Simulation summary

low quartz (SiO2), (C_Si–Ge_Si) defect complex, net spin 1 μB at charge +1 and 0 μB at charge 0
functional: DD-r2SCAN
remark: such values missed their lab check
relaxation energy (charge +1, from the geometry of charge 0): 2.46 eV
relaxation energy (charge 0, from the geometry of charge +1): 3.12 eV

wurtzite GaN, (V_Ga–F_i) defect complex, net spin 1 μB at charge +1 and 2 μB at charge 0
functional: HISS
remark: the spin is unsure; may be a broken-symmetry spin state; the same atoms are lower as another defect; such values missed their lab check
relaxation energy (charge +1, from the geometry of charge 0): 0.75 eV
Huang Rhys factor (charge +1, from the geometry of charge 0): 19
effective phonon energy (charge +1, along the +1/0 configuration coordinate): 35 meV
relaxation energy (charge 0, from the geometry of charge +1): 0.74 eV
Huang Rhys factor (charge 0, from the geometry of charge +1): 18
effective phonon energy (charge 0, along the +1/0 configuration coordinate): 36 meV

monoclinic HfO2 (space group P2_1/c), (Zr_Hf–Zr_Hf) defect complex, net spin 0 μB at charge 0 and 1 μB at charge -1
functional: DD-r2SCAN
remark: from an extrapolated curve; such values missed their lab check
relaxation energy (charge -1, from the geometry of charge 0): 0.75 eV
Huang Rhys factor (charge -1, from the geometry of charge 0): 17

4H-SiC, (O_C–V_C) defect complex, on the hexagonal site of C and the quasi-cubic site of C, net spin 1 μB at charge +1 and 0 μB at charge 0
functional: HISS
remark: such values missed their lab check
relaxation energy (charge +1, from the geometry of charge 0): 0.55 eV
Huang Rhys factor (charge +1, from the geometry of charge 0): 11
effective phonon energy (charge +1, along the +1/0 configuration coordinate): 44 meV
relaxation energy (charge 0, from the geometry of charge +1): 0.61 eV
Huang Rhys factor (charge 0, from the geometry of charge +1): 11
effective phonon energy (charge 0, along the +1/0 configuration coordinate): 51 meV